DFT results

1. Zr2As3Se in P4mm, neutral H interstitial, 24-atom cell: rVV10 electronic density of states near the Fermi level (within about 0.4 eV) 0.248 states/eV per atom
2. SnSi4C3Ge2 in Cm, neutral Ge-on-Si antisite (site 2 of 4), 30-atom cell: PBEsol electronic density of states near the Fermi level (within about 0.4 eV) 0.135 states/eV per atom
3. YCuAsP in No. 129, zirconium replacing yttrium, 1 in 8: PBEsol electronic density of states near the Fermi level (within about 0.4 eV) 0.182 states/eV per atom
4. MoN in Amm2, W substituting for Mo, under -3% of biaxial strain in the (10-10) plane, 6.25% W: PBE electronic density of states near the Fermi level (within about 0.4 eV) 0.510 states/eV per atom
5. FeB-type TiSi in Pnma, neutral H interstitial, 32-atom cell: LDA electronic density of states near the Fermi level (within about 0.4 eV) 0.412 states/eV per atom
6. rock salt HfN, carbon replacing nitrogen, 1 in 16: PBEsol electronic density of states near the Fermi level (within about 0.4 eV) 0.286 states/eV per atom
7. LaAuGe in No. 186, aluminum replacing germanium, 12.5% Al: PBE electronic density of states near the Fermi level (within about 0.4 eV) 0.332 states/eV per atom
8. GaAlNAs in No. 160, indium replacing aluminum, 1 in 7: r²SCAN electronic density of states near the Fermi level (within about 0.4 eV) 0.156 states/eV per atom
9. Cu in No. 225: revPBE electronic density of states near the Fermi level (within about 0.4 eV) 0.319 states/eV per atom
10. ScNbB₂ in No. 31, nitrogen replacing boron (site 1 of 2), 1 in 16: PBE electronic density of states near the Fermi level (within about 0.4 eV) 0.508 states/eV per atom
11. Pd₂Pt₂GeSi₃ in No. 6: RPBE electronic density of states near the Fermi level (within about 0.4 eV) 0.257 states/eV per atom
12. Ta₂PbSiGe₄ in No. 111: r²SCAN electronic density of states near the Fermi level (within about 0.4 eV) 0.562 states/eV per atom
13. SrAl2Si2 in P-3m1: PBE electronic density of states near the Fermi level (within about 0.4 eV) 0.125 states/eV per atom
14. Fe₂CoNi in No. 47, platinum replacing cobalt, 25% Pt: PBE electronic density of states near the Fermi level (within about 0.4 eV) 0.992 states/eV per atom, spin polarisation in the vicinity of the Fermi level -49.98 %, total spin magnetic moment of the cell 28.67 μ_B, max. atomic spin moment m_s 2.650 μ_B
15. IrPt₄ in No. 87: revPBE electronic density of states near the Fermi level (within about 0.4 eV) 1.459 states/eV per atom
16. Ru3PtO8 in Cmmm: TPSS (remark: doubtful: the average over energy may be far from the value at the Fermi level itself, and can even change the other way) electronic density of states near the Fermi level (within about 0.4 eV) 0.505 states/eV per atom